1. Cu2Y2Li (space group P4/mbm), pressure: 4 GPa: PET-MAD-S 1.6 (machine-learned potential) volume 20 Å³/atom
2. SnCdCu2Te4 (space group Aem2): PBEsol (remark: doubtful: it relaxed to a cell whose proportions differ from the given one's by over 8%) volume 30 Å³/atom